Calculated properties

tetragonal Ni₂Pd₃ (P4/m, No. 83), element: Ni
functional: r2SCAN, with a core hole
mean Ni 2p3/2 binding energy with a core hole: 851.49 eV
range of the Ni 2p3/2 binding energies over the sites: 0.00 eV